Relaxed structures from a DFT study of Sb on Nb's site at the 1/2⟨111⟩ edge dislocation in Nb (Im-3m)

They can include metastable forms and reference structures, such as a clean host or a free molecule. Learned potentials proposed many of the starting structures, and made any amorphous part.

The defect in the dipole's cell (Nb413Sb), relaxed in PBEsol with the first 229 atoms held:
414
Lattice="32.6508 0 0 0.5205 27.8185 -2.6723 0 0 8.0168" pbc="T T T"
Nb 3.41 17.716 -1.375
Nb 6.192 17.789 -1.361
Nb 11.879 22.409 -1.353
Nb 11.954 26.943 -1.353
Nb 9.033 27.004 -1.351
Nb 8.995 17.804 -1.336
Nb 11.789 17.762 -1.32
Nb 6.155 22.422 -1.344
Nb 9.017 22.437 -1.348
Nb 3.171 26.859 -1.346
Nb 6.121 26.969 -1.348
Nb 3.302 5.685 -0.053
Nb 6.39 5.885 -0.086
Nb 3.584 1.307 -0.032
Nb 12.477 1.31 0.004
Nb 6.557 1.438 -0.029
Nb 9.505 1.443 -0.002
Nb 21.5 5.403 -0.008
Nb 27.224 5.407 -0.016
Nb 18.624 5.462 0.002
Nb 30.104 5.469 -0.021
Nb 0.351 5.561 -0.037
Nb 15.724 5.557 0.021
Nb 12.765 5.692 0.037
Nb 21.573 10.046 -0.038
Nb 24.371 10.016 -0.019
Nb 27.172 10.042 0.006
Nb 18.805 10.137 -0.041
Nb 29.946 10.129 0.016
Nb 16.091 10.279 -0.03
Nb 32.67 10.267 0.012
Nb 2.693 10.448 0
Nb 13.425 10.468 -0.014
Nb 5.356 10.669 -0.003
Nb 10.761 10.688 -0.009
Nb 8.059 10.792 -0.005
Nb 2.559 15.285 -0.034
Nb 13.566 15.306 0.016
Nb 5.293 15.411 -0.029
Nb 10.831 15.423 0.014
Nb 8.061 15.461 -0.008
Nb 5.227 20.105 -0.019
Nb 8.063 20.132 -0.009
Nb 10.899 20.116 -0.001
Nb 13.72 20.061 -0.001
Nb 13.863 24.626 -0.031
Nb 5.172 24.683 -0.001
Nb 8.065 24.728 -0.011
Nb 10.952 24.707 -0.021
Nb 9.659 5.895 0.06
Nb 4.67 8.166 1.25
Nb 7.227 8.385 1.241
Nb 17.57 3.249 1.349
Nb 32.135 3.3 1.299
Nb 2.482 3.455 1.286
Nb 5.515 3.633 1.29
Nb 8.533 3.694 1.328
Nb 20.587 7.726 1.312
Nb 23.418 7.691 1.316
Nb 26.255 7.699 1.328
Nb 29.085 7.746 1.334
Nb 17.778 7.8 1.318
Nb 31.895 7.833 1.331
Nb 15.009 7.916 1.344
Nb 2.006 7.959 1.305
Nb 17.977 12.588 1.302
Nb 31.684 12.628 1.341
Nb 1.711 12.812 1.332
Nb 15.299 12.77 1.318
Nb 4.395 12.996 1.317
Nb 12.624 12.958 1.338
Nb 7.131 13.103 1.322
Nb 9.905 13.091 1.343
Nb 4.333 17.747 1.3
Nb 7.125 17.8 1.319
Nb 9.928 17.796 1.343
Nb 4.239 22.39 1.33
Nb 7.11 22.431 1.327
Nb 9.97 22.432 1.323
Nb 12.837 22.391 1.317
Nb 4.16 26.903 1.324
Nb 12.938 26.906 1.319
Nb 7.095 26.991 1.324
Nb 10.002 26.994 1.32
Nb 14.587 3.4 1.363
Nb 11.556 3.588 1.361
Nb 12.324 8.103 1.392
Nb 9.76 8.363 1.449
Nb 12.713 17.734 1.354
Nb 1.583 1.199 2.643
Nb 4.579 1.356 2.639
Nb 7.54 1.46 2.65
Nb 31.067 5.497 2.647
Nb 1.327 5.598 2.631
Nb 4.307 5.744 2.611
Nb 7.445 5.911 2.619
Nb 22.504 10.029 2.639
Nb 19.723 10.1 2.63
Nb 16.988 10.227 2.637
Nb 3.465 15.334 2.638
Nb 6.213 15.436 2.649
Nb 11.918 24.685 2.648
Nb 13.477 1.254 2.675
Nb 10.491 1.409 2.674
Nb 19.585 5.438 2.669
Nb 22.454 5.392 2.662
Nb 28.182 5.424 2.655
Nb 16.697 5.521 2.687
Nb 13.761 5.641 2.702
Nb 10.708 5.841 2.738
Nb 25.306 10.019 2.662
Nb 28.101 10.064 2.683
Nb 30.86 10.171 2.688
Nb 0.913 10.322 2.68
Nb 14.311 10.4 2.653
Nb 3.578 10.52 2.668
Nb 11.655 10.622 2.663
Nb 6.257 10.727 2.669
Nb 8.96 10.781 2.669
Nb 14.467 15.253 2.684
Nb 11.748 15.392 2.689
Nb 8.987 15.458 2.673
Nb 6.172 20.118 2.656
Nb 9.008 20.131 2.667
Nb 11.842 20.102 2.672
Nb 6.139 24.705 2.668
Nb 9.026 24.729 2.659
Nb 5.519 8.267 3.889
Nb 0.478 3.348 3.967
Nb 15.587 3.345 4.031
Nb 3.492 3.516 3.958
Nb 12.568 3.525 4.036
Nb 6.523 3.672 3.973
Nb 9.539 3.677 4.014
Nb 21.529 7.71 3.985
Nb 24.364 7.689 3.992
Nb 27.2 7.711 4.003
Nb 18.711 7.77 3.987
Nb 30.025 7.771 4.008
Nb 0.172 7.871 3.996
Nb 15.926 7.873 4.006
Nb 2.905 8.016 3.965
Nb 13.208 8.029 4.043
Nb 8.07 8.384 3.988
Nb 16.19 12.708 3.986
Nb 32.579 12.689 4.011
Nb 2.602 12.876 4
Nb 13.518 12.897 4.004
Nb 5.299 13.046 3.986
Nb 8.057 13.111 4.001
Nb 10.819 13.059 4.019
Nb 13.632 17.699 4.026
Nb 5.261 17.772 3.977
Nb 8.06 17.805 4
Nb 10.86 17.782 4.021
Nb 5.198 22.408 4.001
Nb 8.063 22.436 3.999
Nb 10.923 22.423 3.994
Nb 5.144 26.94 3.997
Nb 13.928 26.86 3.991
Nb 8.065 27.003 3.995
Nb 10.976 26.972 3.992
Nb 10.613 8.295 4.126
Nb 14.479 1.197 5.348
Nb 2.585 1.254 5.315
Nb 5.571 1.402 5.312
Nb 11.483 1.362 5.349
Nb 8.523 1.462 5.334
Nb 20.543 5.418 5.339
Nb 26.268 5.395 5.329
Nb 29.142 5.445 5.326
Nb 32.032 5.528 5.313
Nb 2.31 5.639 5.299
Nb 5.342 5.82 5.266
Nb 23.437 10.02 5.318
Nb 26.24 10.027 5.343
Nb 20.645 10.069 5.304
Nb 17.893 10.18 5.306
Nb 15.199 10.337 5.321
Nb 1.804 10.383 5.349
Nb 12.541 10.544 5.335
Nb 4.464 10.599 5.34
Nb 9.86 10.743 5.339
Nb 7.158 10.771 5.339
Nb 1.658 15.23 5.313
Nb 4.376 15.377 5.312
Nb 7.136 15.454 5.328
Nb 4.285 20.088 5.324
Nb 7.117 20.128 5.332
Nb 9.954 20.126 5.343
Nb 12.782 20.083 5.344
Nb 4.203 24.656 5.346
Nb 7.102 24.72 5.337
Nb 9.988 24.722 5.328
Nb 12.888 24.658 5.317
Nb 17.661 5.49 5.352
Nb 14.746 5.596 5.37
Nb 11.752 5.76 5.393
Nb 8.58 5.912 5.356
Nb 29.026 10.093 5.359
Nb 31.768 10.217 5.36
Nb 15.363 15.196 5.351
Nb 9.91 15.445 5.353
Nb 12.66 15.353 5.362
Nb 1.477 3.4 6.634
Nb 4.504 3.579 6.631
Nb 3.794 8.084 6.621
Nb 6.368 8.347 6.551
Nb 16.581 3.294 6.699
Nb 13.58 3.459 6.709
Nb 10.547 3.64 6.699
Nb 7.53 3.692 6.659
Nb 19.647 7.746 6.658
Nb 22.473 7.699 6.658
Nb 25.31 7.691 6.669
Nb 28.143 7.726 6.677
Nb 16.848 7.834 6.669
Nb 30.961 7.8 6.679
Nb 1.093 7.912 6.66
Nb 14.101 7.968 6.701
Nb 8.903 8.386 6.742
Nb 17.082 12.647 6.652
Nb 0.82 12.751 6.68
Nb 14.409 12.833 6.669
Nb 3.497 12.938 6.667
Nb 11.725 13.014 6.689
Nb 6.211 13.083 6.66
Nb 8.982 13.107 6.681
Nb 11.458 8.194 6.768
Nb 27.985 17.181 -1.357
Nb 30.649 17.408 -1.365
Nb 0.676 17.586 -1.376
Nb 23.715 21.896 -1.448
Nb 20.627 22.077 -1.389
Nb 17.662 22.238 -1.375
Nb 14.757 22.341 -1.362
Nb 26.864 26.448 -1.367
Nb 20.917 26.476 -1.356
Nb 17.923 26.644 -1.36
Nb 14.922 26.81 -1.355
Nb 25.281 17.044 -1.35
Nb 22.589 17.09 -1.347
Nb 19.91 17.303 -1.346
Nb 17.248 17.503 -1.332
Nb 14.547 17.658 -1.32
Nb 27.077 21.964 -1.268
Nb 30.104 22.163 -1.318
Nb 33.041 22.282 -1.334
Nb 3.278 22.369 -1.342
Nb 23.888 26.374 -1.347
Nb 29.829 26.547 -1.338
Nb 32.826 26.707 -1.339
Nb 21.85 19.539 -0.127
Nb 25.909 24.239 -0.056
Nb 24.356 0.834 -0.013
Nb 21.439 0.862 -0.006
Nb 27.274 0.872 -0.018
Nb 18.479 0.981 -0.002
Nb 30.235 0.99 -0.022
Nb 0.582 1.145 -0.028
Nb 15.479 1.142 0.003
Nb 24.36 5.387 -0.013
Nb 24.377 14.714 -0.016
Nb 21.626 14.774 -0.03
Nb 27.136 14.758 -0.001
Nb 18.93 14.946 -0.015
Nb 29.844 14.915 -0.011
Nb 16.255 15.133 0.001
Nb 32.521 15.108 -0.025
Nb 24.402 19.486 -0.036
Nb 19.238 19.812 -0.04
Nb 29.555 19.766 0.017
Nb 32.271 19.934 -0.013
Nb 2.408 20.04 -0.026
Nb 16.508 19.958 -0.012
Nb 22.875 24.161 -0.024
Nb 19.84 24.315 -0.042
Nb 28.906 24.283 0.009
Nb 16.82 24.497 -0.042
Nb 31.925 24.454 0.014
Nb 2.247 24.59 0.005
Nb 26.986 19.479 0.11
Nb 20.497 3.147 1.339
Nb 23.394 3.102 1.327
Nb 26.285 3.117 1.317
Nb 29.191 3.185 1.307
Nb 20.691 12.442 1.297
Nb 23.449 12.368 1.311
Nb 26.22 12.378 1.333
Nb 28.974 12.469 1.346
Nb 23.487 17.074 1.317
Nb 26.184 17.091 1.324
Nb 20.791 17.216 1.328
Nb 28.879 17.249 1.314
Nb 18.133 17.44 1.336
Nb 31.542 17.471 1.305
Nb 1.582 17.632 1.295
Nb 21.609 22.002 1.278
Sb 24.901 21.986 1.312
Nb 18.627 22.192 1.292
Nb 31.101 22.203 1.349
Nb 1.356 22.314 1.336
Nb 15.718 22.31 1.306
Nb 21.917 26.435 1.312
Nb 24.874 26.386 1.325
Nb 27.831 26.449 1.334
Nb 18.928 26.587 1.31
Nb 30.821 26.598 1.338
Nb 1.175 26.76 1.33
Nb 15.922 26.757 1.315
Nb 15.454 17.609 1.351
Nb 28.127 22.024 1.363
Nb 22.682 19.445 2.534
Nb 22.535 14.74 2.643
Nb 0.763 15.168 2.644
Nb 20.125 19.742 2.619
Nb 3.346 20.068 2.648
Nb 20.837 24.267 2.634
Nb 17.815 24.445 2.628
Nb 14.842 24.588 2.638
Nb 22.411 0.844 2.666
Nb 25.328 0.844 2.659
Nb 19.47 0.931 2.668
Nb 28.263 0.911 2.658
Nb 31.233 1.041 2.65
Nb 16.482 1.085 2.674
Nb 25.315 5.391 2.657
Nb 25.298 14.716 2.661
Nb 28.044 14.799 2.67
Nb 19.822 14.882 2.651
Nb 30.737 14.98 2.656
Nb 17.146 15.073 2.669
Nb 25.258 19.494 2.698
Nb 30.447 19.836 2.678
Nb 17.426 19.917 2.653
Nb 0.542 19.972 2.653
Nb 14.651 20.031 2.671
Nb 23.833 24.222 2.698
Nb 26.868 24.173 2.671
Nb 29.902 24.33 2.685
Nb 32.921 24.504 2.684
Nb 3.229 24.626 2.675
Nb 27.822 19.567 2.762
Nb 22.657 21.942 3.916
Nb 21.465 3.127 4.005
Nb 24.357 3.102 3.995
Nb 27.251 3.135 3.987
Nb 18.551 3.208 4.016
Nb 30.167 3.217 3.98
Nb 21.606 12.407 3.971
Nb 24.373 12.359 3.991
Nb 27.142 12.399 4.012
Nb 18.876 12.534 3.971
Nb 29.883 12.514 4.019
Nb 24.392 17.035 3.992
Nb 27.082 17.115 3.986
Nb 21.686 17.153 3.999
Nb 29.762 17.335 3.988
Nb 19.023 17.376 4.006
Nb 32.431 17.531 3.974
Nb 16.355 17.561 4.019
Nb 2.492 17.678 3.967
Nb 19.623 22.15 3.959
Nb 29.102 22.097 4.03
Nb 32.064 22.248 4.016
Nb 2.317 22.344 4.004
Nb 16.685 22.276 3.974
Nb 13.796 22.368 3.987
Nb 22.885 26.438 4.011
Nb 25.858 26.379 3.993
Nb 19.921 26.536 3.986
Nb 28.83 26.489 4.003
Nb 16.923 26.701 3.985
Nb 31.826 26.651 4.007
Nb 2.174 26.811 4
Nb 26.026 21.902 4.097
Nb 23.573 19.429 5.232
Nb 23.384 0.84 5.332
Nb 20.45 0.901 5.335
Nb 26.301 0.851 5.326
Nb 29.243 0.942 5.326
Nb 17.479 1.033 5.343
Nb 32.231 1.09 5.32
Nb 23.407 5.389 5.333
Nb 23.453 14.718 5.323
Nb 26.219 14.73 5.337
Nb 20.72 14.824 5.315
Nb 28.948 14.852 5.341
Nb 18.038 15.012 5.337
Nb 31.628 15.047 5.322
Nb 21.009 19.672 5.26
Nb 18.34 19.87 5.316
Nb 31.351 19.89 5.34
Nb 1.473 20.011 5.319
Nb 15.583 19.998 5.34
Nb 24.869 24.13 5.33
Nb 21.856 24.194 5.311
Nb 18.817 24.385 5.302
Nb 15.825 24.544 5.308
Nb 26.096 19.442 5.438
Nb 28.662 19.704 5.391
Nb 27.886 24.208 5.351
Nb 30.925 24.397 5.357
Nb 1.265 24.549 5.352
Nb 31.149 3.256 6.647
Nb 22.526 12.382 6.647
Nb 19.78 12.483 6.641
Nb 22.431 3.111 6.674
Nb 25.321 3.105 6.664
Nb 19.527 3.177 6.687
Nb 28.22 3.156 6.654
Nb 25.298 12.362 6.671
Nb 28.06 12.429 6.689
Nb 30.786 12.569 6.689

The defect in the dipole's cell (Nb413Sb), relaxed in PBEsol with the first 233 atoms held:
414
Lattice="32.6508 0 0 0.5205 27.8185 -2.6723 0 0 8.0168" pbc="T T T"
Nb 3.41 17.716 -1.375
Nb 6.192 17.789 -1.361
Nb 11.954 26.943 -1.353
Nb 9.033 27.004 -1.351
Nb 8.995 17.804 -1.336
Nb 3.279 22.367 -1.34
Nb 6.155 22.422 -1.344
Nb 9.017 22.437 -1.348
Nb 32.827 26.71 -1.335
Nb 3.171 26.859 -1.346
Nb 6.121 26.969 -1.348
Nb 3.302 5.685 -0.053
Nb 6.39 5.885 -0.086
Nb 30.233 0.993 -0.014
Nb 0.581 1.146 -0.026
Nb 15.481 1.141 0.003
Nb 3.584 1.307 -0.032
Nb 12.477 1.31 0.004
Nb 6.557 1.438 -0.029
Nb 9.505 1.443 -0.002
Nb 21.5 5.403 -0.008
Nb 24.36 5.384 -0.013
Nb 27.224 5.407 -0.016
Nb 18.624 5.462 0.002
Nb 30.104 5.469 -0.021
Nb 0.351 5.561 -0.037
Nb 15.724 5.557 0.021
Nb 12.765 5.692 0.037
Nb 29.946 10.129 0.016
Nb 32.67 10.267 0.012
Nb 2.693 10.448 0
Nb 13.425 10.468 -0.014
Nb 5.356 10.669 -0.003
Nb 10.761 10.688 -0.009
Nb 8.059 10.792 -0.005
Nb 2.559 15.285 -0.034
Nb 5.293 15.411 -0.029
Nb 10.831 15.423 0.014
Nb 8.061 15.461 -0.008
Nb 2.405 20.04 -0.023
Nb 5.227 20.105 -0.019
Nb 8.063 20.132 -0.009
Nb 10.899 20.116 -0.001
Nb 2.25 24.59 0.007
Nb 5.172 24.683 -0.001
Nb 8.065 24.728 -0.011
Nb 10.952 24.707 -0.021
Nb 9.659 5.895 0.06
Nb 4.67 8.166 1.25
Nb 7.227 8.385 1.241
Nb 20.5 3.145 1.339
Nb 23.394 3.094 1.328
Nb 26.281 3.11 1.319
Nb 17.57 3.249 1.349
Nb 29.187 3.184 1.31
Nb 32.135 3.3 1.299
Nb 2.482 3.455 1.286
Nb 5.515 3.633 1.29
Nb 8.533 3.694 1.328
Nb 20.587 7.726 1.312
Nb 23.418 7.691 1.316
Nb 26.255 7.699 1.328
Nb 29.085 7.746 1.334
Nb 17.778 7.8 1.318
Nb 31.895 7.833 1.331
Nb 15.009 7.916 1.344
Nb 2.006 7.959 1.305
Nb 1.711 12.812 1.332
Nb 4.395 12.996 1.317
Nb 12.624 12.958 1.338
Nb 7.131 13.103 1.322
Nb 9.905 13.091 1.343
Nb 1.579 17.634 1.296
Nb 4.333 17.747 1.3
Nb 7.125 17.8 1.319
Nb 9.928 17.796 1.343
Nb 1.353 22.313 1.34
Nb 4.239 22.39 1.33
Nb 7.11 22.431 1.327
Nb 9.97 22.432 1.323
Nb 1.178 26.762 1.334
Nb 4.16 26.903 1.324
Nb 12.938 26.906 1.319
Nb 7.095 26.991 1.324
Nb 10.002 26.994 1.32
Nb 14.587 3.4 1.363
Nb 11.556 3.588 1.361
Nb 12.324 8.103 1.392
Nb 9.76 8.363 1.449
Nb 1.583 1.199 2.643
Nb 4.579 1.356 2.639
Nb 7.54 1.46 2.65
Nb 31.067 5.497 2.647
Nb 1.327 5.598 2.631
Nb 4.307 5.744 2.611
Nb 7.445 5.911 2.619
Nb 0.761 15.171 2.644
Nb 3.465 15.334 2.638
Nb 6.213 15.436 2.649
Nb 3.344 20.066 2.65
Nb 11.918 24.685 2.648
Nb 31.23 1.042 2.654
Nb 13.477 1.254 2.675
Nb 10.491 1.409 2.674
Nb 19.585 5.438 2.669
Nb 22.454 5.392 2.662
Nb 25.314 5.388 2.658
Nb 28.182 5.424 2.655
Nb 16.697 5.521 2.687
Nb 13.761 5.641 2.702
Nb 10.708 5.841 2.738
Nb 30.86 10.171 2.688
Nb 0.913 10.322 2.68
Nb 14.311 10.4 2.653
Nb 3.578 10.52 2.668
Nb 11.655 10.622 2.663
Nb 6.257 10.727 2.669
Nb 8.96 10.781 2.669
Nb 11.748 15.392 2.689
Nb 8.987 15.458 2.673
Nb 6.172 20.118 2.656
Nb 9.008 20.131 2.667
Nb 32.925 24.504 2.688
Nb 3.228 24.626 2.676
Nb 6.139 24.705 2.668
Nb 9.026 24.729 2.659
Nb 5.519 8.267 3.889
Nb 21.468 3.121 4.008
Nb 24.356 3.092 3.997
Nb 27.246 3.13 3.988
Nb 18.552 3.208 4.018
Nb 30.165 3.218 3.98
Nb 0.478 3.348 3.967
Nb 15.587 3.345 4.031
Nb 3.492 3.516 3.958
Nb 12.568 3.525 4.036
Nb 6.523 3.672 3.973
Nb 9.539 3.677 4.014
Nb 21.529 7.71 3.985
Nb 24.364 7.689 3.992
Nb 27.2 7.711 4.003
Nb 18.711 7.77 3.987
Nb 30.025 7.771 4.008
Nb 0.172 7.871 3.996
Nb 15.926 7.873 4.006
Nb 2.905 8.016 3.965
Nb 13.208 8.029 4.043
Nb 8.07 8.384 3.988
Nb 32.579 12.689 4.011
Nb 2.602 12.876 4
Nb 5.299 13.046 3.986
Nb 8.057 13.111 4.001
Nb 10.819 13.059 4.019
Nb 2.492 17.678 3.969
Nb 5.261 17.772 3.977
Nb 8.06 17.805 4
Nb 10.86 17.782 4.021
Nb 2.317 22.342 4.008
Nb 5.198 22.408 4.001
Nb 8.063 22.436 3.999
Nb 10.923 22.423 3.994
Nb 31.825 26.657 4.012
Nb 2.176 26.812 4.002
Nb 5.144 26.94 3.997
Nb 13.928 26.86 3.991
Nb 8.065 27.003 3.995
Nb 10.976 26.972 3.992
Nb 10.613 8.295 4.126
Nb 29.24 0.946 5.333
Nb 32.231 1.093 5.322
Nb 14.479 1.197 5.348
Nb 2.585 1.254 5.315
Nb 5.571 1.402 5.312
Nb 11.483 1.362 5.349
Nb 8.523 1.462 5.334
Nb 20.543 5.418 5.339
Nb 23.407 5.386 5.333
Nb 26.268 5.395 5.329
Nb 29.142 5.445 5.326
Nb 32.032 5.528 5.313
Nb 2.31 5.639 5.299
Nb 5.342 5.82 5.266
Nb 15.199 10.337 5.321
Nb 1.804 10.383 5.349
Nb 12.541 10.544 5.335
Nb 4.464 10.599 5.34
Nb 9.86 10.743 5.339
Nb 7.158 10.771 5.339
Nb 1.658 15.23 5.313
Nb 4.376 15.377 5.312
Nb 7.136 15.454 5.328
Nb 1.47 20.009 5.324
Nb 4.285 20.088 5.324
Nb 7.117 20.128 5.332
Nb 9.954 20.126 5.343
Nb 4.203 24.656 5.346
Nb 7.102 24.72 5.337
Nb 9.988 24.722 5.328
Nb 17.661 5.49 5.352
Nb 14.746 5.596 5.37
Nb 11.752 5.76 5.393
Nb 8.58 5.912 5.356
Nb 31.768 10.217 5.36
Nb 9.91 15.445 5.353
Nb 1.266 24.55 5.356
Nb 31.147 3.257 6.648
Nb 1.477 3.4 6.634
Nb 4.504 3.579 6.631
Nb 3.794 8.084 6.621
Nb 6.368 8.347 6.551
Nb 22.432 3.104 6.676
Nb 25.318 3.097 6.667
Nb 19.529 3.174 6.687
Nb 28.215 3.155 6.657
Nb 16.581 3.294 6.699
Nb 13.58 3.459 6.709
Nb 10.547 3.64 6.699
Nb 7.53 3.692 6.659
Nb 19.647 7.746 6.658
Nb 22.473 7.699 6.658
Nb 25.31 7.691 6.669
Nb 28.143 7.726 6.677
Nb 16.848 7.834 6.669
Nb 30.961 7.8 6.679
Nb 1.093 7.912 6.66
Nb 14.101 7.968 6.701
Nb 8.903 8.386 6.742
Nb 0.82 12.751 6.68
Nb 3.497 12.938 6.667
Nb 11.725 13.014 6.689
Nb 6.211 13.083 6.66
Nb 8.982 13.107 6.681
Nb 11.458 8.194 6.768
Nb 22.565 17.08 -1.362
Nb 19.886 17.279 -1.357
Nb 30.633 17.417 -1.363
Nb 0.671 17.584 -1.375
Nb 23.923 21.905 -1.355
Nb 20.697 22.039 -1.417
Nb 17.666 22.242 -1.382
Nb 11.877 22.416 -1.352
Nb 14.746 22.356 -1.361
Nb 20.935 26.452 -1.361
Nb 17.941 26.641 -1.364
Nb 14.932 26.811 -1.356
Nb 25.257 17.086 -1.336
Nb 27.964 17.22 -1.347
Nb 17.213 17.488 -1.336
Nb 14.526 17.649 -1.319
Nb 11.781 17.759 -1.318
Nb 27.142 22.013 -1.298
Nb 30.139 22.17 -1.322
Nb 33.045 22.28 -1.329
Nb 23.889 26.354 -1.335
Nb 26.842 26.421 -1.318
Nb 29.829 26.561 -1.325
Nb 21.752 19.5 -0.21
Nb 19.18 19.795 -0.076
Nb 24.345 0.817 -0.002
Nb 21.438 0.855 -0.002
Nb 27.268 0.876 -0.007
Nb 18.488 0.973 -0.002
Nb 21.577 10.044 -0.038
Nb 24.376 10.018 -0.019
Nb 27.174 10.042 0.004
Nb 18.808 10.133 -0.044
Nb 16.091 10.275 -0.032
Nb 24.398 14.686 -0.035
Nb 21.624 14.78 -0.029
Nb 27.133 14.777 -0.001
Nb 18.915 14.924 -0.024
Nb 29.833 14.928 -0.014
Nb 16.243 15.122 -0.003
Nb 32.514 15.113 -0.024
Nb 13.557 15.298 0.014
Nb 29.541 19.789 0.004
Nb 32.263 19.929 -0.014
Nb 16.472 19.961 -0.026
Nb 13.702 20.065 0.002
Nb 22.879 24.126 -0.022
Nb 25.922 24.151 0.017
Nb 19.858 24.29 -0.048
Nb 28.949 24.308 0.026
Nb 16.835 24.495 -0.046
Nb 31.943 24.464 0.018
Nb 13.866 24.634 -0.032
Nb 24.321 19.46 0.11
Nb 26.895 19.571 0.091
Nb 21.728 21.933 1.24
Nb 20.697 12.441 1.291
Nb 23.456 12.366 1.311
Nb 26.228 12.383 1.335
Nb 28.975 12.474 1.343
Nb 17.975 12.579 1.298
Nb 31.681 12.632 1.342
Nb 15.297 12.762 1.314
Nb 23.475 17.016 1.304
Nb 26.176 17.122 1.331
Nb 20.759 17.215 1.32
Nb 28.857 17.281 1.314
Nb 18.106 17.42 1.325
Nb 31.524 17.477 1.305
Nb 15.425 17.596 1.344
Nb 25.136 21.953 1.345
Nb 18.651 22.197 1.276
Nb 31.107 22.212 1.347
Nb 15.713 22.33 1.299
Nb 12.831 22.399 1.319
Nb 21.925 26.4 1.318
Nb 18.947 26.572 1.309
Nb 30.832 26.613 1.345
Nb 15.934 26.756 1.314
Nb 12.702 17.731 1.357
Nb 28.174 22.081 1.361
Nb 24.866 26.36 1.352
Nb 27.834 26.467 1.353
Nb 22.508 10.032 2.639
Nb 19.726 10.097 2.629
Nb 16.99 10.225 2.635
Nb 22.542 14.744 2.64
Nb 19.816 14.883 2.64
Sb 22.599 19.421 2.551
Nb 19.932 19.726 2.562
Nb 17.323 19.916 2.646
Nb 20.879 24.205 2.617
Nb 17.832 24.434 2.624
Nb 14.845 24.596 2.637
Nb 22.409 0.828 2.67
Nb 25.315 0.826 2.669
Nb 19.478 0.924 2.671
Nb 28.25 0.91 2.665
Nb 16.489 1.084 2.674
Nb 25.309 10.019 2.662
Nb 28.101 10.068 2.682
Nb 25.306 14.734 2.662
Nb 28.036 14.818 2.668
Nb 30.726 14.989 2.653
Nb 17.134 15.056 2.661
Nb 14.456 15.242 2.683
Nb 27.821 19.648 2.724
Nb 30.431 19.839 2.672
Nb 0.547 19.969 2.653
Nb 14.637 20.035 2.671
Nb 11.831 20.105 2.675
Nb 23.9 24.108 2.673
Nb 26.93 24.2 2.698
Nb 29.948 24.364 2.7
Nb 25.276 19.48 2.802
Nb 19.634 22.126 3.937
Nb 21.613 12.406 3.962
Nb 24.38 12.367 3.989
Nb 27.147 12.406 4.009
Nb 18.876 12.525 3.962
Nb 29.882 12.521 4.017
Nb 16.188 12.699 3.981
Nb 13.516 12.891 4.001
Nb 21.652 17.123 4.013
Nb 24.393 17.058 4.003
Nb 27.074 17.158 4
Nb 29.744 17.347 3.988
Nb 18.974 17.356 3.997
Nb 16.317 17.539 4.019
Nb 32.422 17.532 3.971
Nb 13.618 17.694 4.029
Nb 22.852 21.936 3.961
Nb 29.143 22.131 4.037
Nb 32.079 22.242 4.019
Nb 16.675 22.291 3.975
Nb 13.791 22.382 3.989
Nb 22.904 26.375 3.996
Nb 25.851 26.388 4.026
Nb 19.943 26.511 3.98
Nb 28.827 26.51 4.022
Nb 16.938 26.698 3.983
Nb 26.089 21.953 4.068
Nb 20.938 19.625 5.155
Nb 23.376 0.816 5.343
Nb 26.288 0.848 5.339
Nb 20.46 0.882 5.343
Nb 17.491 1.023 5.344
Nb 23.441 10.019 5.317
Nb 26.242 10.028 5.342
Nb 20.649 10.07 5.302
Nb 17.894 10.175 5.303
Nb 23.459 14.736 5.318
Nb 26.226 14.743 5.341
Nb 20.706 14.787 5.324
Nb 28.938 14.871 5.336
Nb 18.023 14.996 5.327
Nb 31.62 15.05 5.322
Nb 15.349 15.181 5.349
Nb 23.538 19.455 5.31
Nb 18.293 19.859 5.307
Nb 31.353 19.885 5.335
Nb 15.554 20.005 5.349
Nb 12.771 20.087 5.349
Nb 24.899 24.126 5.346
Nb 21.882 24.182 5.313
Nb 18.847 24.362 5.295
Nb 15.838 24.547 5.304
Nb 12.887 24.665 5.317
Nb 29.026 10.094 5.358
Nb 12.652 15.349 5.36
Nb 28.66 19.722 5.385
Nb 27.935 24.249 5.373
Nb 30.948 24.412 5.368
Nb 26.077 19.493 5.467
Nb 22.532 12.38 6.644
Nb 19.785 12.476 6.635
Nb 17.079 12.639 6.647
Nb 25.304 12.368 6.67
Nb 28.062 12.437 6.685
Nb 30.784 12.574 6.688
Nb 14.406 12.826 6.666
